Simulation summary

With DFT (LDA), we obtain for tetragonal CoNiIn2 (space group P4/mmm, no. 123) an electronic density of states near the Fermi level (within about 0.4 eV) of 0.648 states/eV per atom, a spin polarization around the Fermi energy of -6.05 %, a Voigt–Reuss–Hill shear modulus of 49.27 GPa, a Hill-averaged Young's modulus of 134.0 GPa, a C11 of 194.0 GPa and a C12 of 129.5 GPa.
Calculations on Sb_{Se} in tetragonal PtSe (space group P42/mmc, no. 131) (1 in 16) with DFT-r2SCAN yield an electronic density of states near the Fermi level (within about 0.4 eV) of 0.377 states/eV per atom.
Calculations on monoclinic SnPbSi3Ge5 (space group Cm, no. 8) with rSCAN yield an electronic density of states near the Fermi level (within about 0.4 eV) of 0.064 states/eV per atom.
Calculations on a neutral Si vacancy in ThSiS (space group I4/mmm) (30-atom cell) with DFT-PBEsol yield an electronic density of states near the Fermi level (within about 0.4 eV) of 0.299 states/eV per atom.
With DFT (LDA), we obtain for Br substituting for Te in ZrTe2 (space group P-3m1) (under -0.75% of biaxial strain in the (0001) plane, 25% Br) an electronic density of states near the Fermi level (within about 0.4 eV) of 0.478 states/eV per atom.
With r2SCAN+D3(BJ), we obtain for trigonal Hf2S2SeTe (space group P3m1, no. 156) (remark: doubtful: the average over energy may be far from the value at the Fermi level itself, and can even change the other way) an electronic density of states near the Fermi level (within about 0.4 eV) of 0.197 states/eV per atom.
Calculations on Ga2NAs (space group Pmn21) with DFT-PBE yield an electronic density of states near the Fermi level (within about 0.4 eV) of 0.089 states/eV per atom.
With DFT (LDA), we obtain for a neutral Nb vacancy in TaNbAl6 (space group P4/mmm) (32-atom cell) an electronic density of states near the Fermi level (within about 0.4 eV) of 0.256 states/eV per atom.
With DFT (LDA), we obtain for Y3Si2F (space group P-4m2) an electronic density of states near the Fermi level (within about 0.4 eV) of 0.684 states/eV per atom.
Calculations on Si4CGe3 (space group R3m) with GFN1-xTB (tight binding) yield an electronic density of states near the Fermi level (within about 0.4 eV) of 0.146 states/eV per atom.
Calculations on P substituting for S (site 3 of 3) in NbSn2S6 (space group P-3m1) (1 in 24) with r2SCAN+D3(BJ) yield an electronic density of states near the Fermi level (within about 0.4 eV) of 0.213 states/eV per atom.
Calculations on cubic PdSe2 (space group Pa-3, no. 205) with DFT-PBEsol yield an electronic density of states near the Fermi level (within about 0.4 eV) of 0.555 states/eV per atom.
Calculations on neutral V_{W} (next to 5 Ge and 5 Si) in monoclinic W2MoGe2Si4 (space group Cm, no. 8) (27-atom cell) with DFT-PBE yield an electronic density of states near the Fermi level (within about 0.4 eV) of 0.189 states/eV per atom.
Calculations on neutral V_{Cu} in tetragonal Mo2CuAl5 (space group P4/mmm, no. 123) (32-atom cell) with DFT-PBE yield an electronic density of states near the Fermi level (within about 0.4 eV) of 0.221 states/eV per atom.
Calculations on neutral V_{Hf} (site 2 of 2) in monoclinic ordered Hf0.6Zr0.4N (space group C2/m, no. 12) (30-atom cell) with DFT-PBE yield an electronic density of states near the Fermi level (within about 0.4 eV) of 0.237 states/eV per atom.
With DFT-PBEsol, we obtain for Ag_{Ni} (site 1 of 4) in monoclinic Ti4Ni4GeSi3 (space group Pm, no. 6) (25% Ag) (remark: doubtful: the average over energy may be far from the value at the Fermi level itself, and can even change the other way) an electronic density of states near the Fermi level (within about 0.4 eV) of 0.572 states/eV per atom.
With DFT-r2SCAN, we obtain for kotulskite (PdTe) an electronic density of states near the Fermi level (within about 0.4 eV) of 0.487 states/eV per atom.
With DFT-PBE, we obtain for a neutral Sn vacancy (site 1 of 2) in Ag11CuSn4 (space group Fmm2) (32-atom cell) an electronic density of states near the Fermi level (within about 0.4 eV) of 0.287 states/eV per atom.
With WC, we obtain for hexagonal ReRuB4 (space group P-6m2, no. 187) an electronic density of states near the Fermi level (within about 0.4 eV) of 0.204 states/eV per atom.
With DFT-PBEsol, we obtain for orthorhombic Zr2CSi (space group Pmc21, no. 26) an electronic density of states near the Fermi level (within about 0.4 eV) of 0.306 states/eV per atom.
Calculations on tetragonal YP (space group I4/mmm, no. 139) with DFT-PBEsol yield an electronic density of states near the Fermi level (within about 0.4 eV) of 0.131 states/eV per atom, an unscreened plasma energy averaged over polarisation directions of 2.527 eV, an unscreened plasma energy in the basal plane of 2.533 eV, a Drude ħω_p (c-axis component) of 2.517 eV, a ρ × λ (directional average) of 54.62 10⁻¹⁶ Ω m² and an in-plane ρλ product of 54.67 10⁻¹⁶ Ω m².
With r2SCAN+D3(BJ), we obtain for Sb_{S} in hexagonal ZrSSe (space group P63mc, no. 186) (1 in 8) (remark: doubtful) an electronic density of states near the Fermi level (within about 0.4 eV) of 0.305 states/eV per atom.
With DFT-r2SCAN, we obtain for monoclinic Zr2Ti3MoN6 (space group Cm, no. 8) an electronic density of states near the Fermi level (within about 0.4 eV) of 0.401 states/eV per atom.
With DFT-PBE, we obtain for P substituting for N (next to 1 Hf and 5 Zr) in HfZr2N3 (space group I4/mmm) (1 in 15) an electronic density of states near the Fermi level (within about 0.4 eV) of 0.333 states/eV per atom.
Calculations on Ga_{Al} in V2AlC MAX phase (1 in 8) with DFT-PBEsol yield an electronic density of states near the Fermi level (within about 0.4 eV) of 0.545 states/eV per atom.
With r2SCAN+rVV10, we obtain for neutral V_{P} (site 4 of 6) in monoclinic ordered Ta0.5Nb0.5P (space group Cm, no. 8) (36-atom cell) an electronic density of states near the Fermi level (within about 0.4 eV) of 0.279 states/eV per atom.
Calculations on spinel LiTi2S4 with AM05 (remark: doubtful) yield an electronic density of states near the Fermi level (within about 0.4 eV) of 0.489 states/eV per atom and a maximum local spin moment of 0.000 μB.
With DFT-r2SCAN, we obtain for Mo_{Nb} in AlB2-type NbB2 (1 in 8) an electronic density of states near the Fermi level (within about 0.4 eV) of 0.316 states/eV per atom.
With DFT-PBEsol, we obtain for tetragonal LiFeP (space group P4/nmm, no. 129) an electronic density of states near the Fermi level (within about 0.4 eV) of 0.557 states/eV per atom.
Calculations on Ti_{Sc} in L12 ScAl3 (space group Pm-3m, no. 221) (25% Ti) with DFT-PBEsol yield an electronic density of states near the Fermi level (within about 0.4 eV) of 0.331 states/eV per atom.
Calculations on Sb_{Ge} in Ge-IV (3.12% Sb) with DFT-PBE (remark: doubtful) yield an electronic density of states near the Fermi level (within about 0.4 eV) of 0.260 states/eV per atom.
Calculations on O substituting for C in Si2CGe (space group Pmm2) (1 in 8) with PBEsol+D3 yield an electronic density of states near the Fermi level (within about 0.4 eV) of 0.099 states/eV per atom.